Computed values

At the PET-OMAD-S (machine-learned potential) level, TaNbP2 (Cm) shows a bulk modulus of 189 GPa.

At the PBE+D3(BJ) level, Mo2S3Se (P3m1) shows a volume of 17.8 Å³/atom.

According to DFT (PBE), Ba<sub>2</sub>AlTaO<sub>6</sub> (#123) has a theoretical band gap of 0.88 eV.

At the EAM (force field) level, NiAl<sub>7</sub> (#187) (biaxial ε<sub>∥</sub> = +2.25%, (0001) plane) shows an energy relative to the unstrained cell of 6.297 meV/atom and a mean in-plane stress, positive in tension of 2.688 GPa.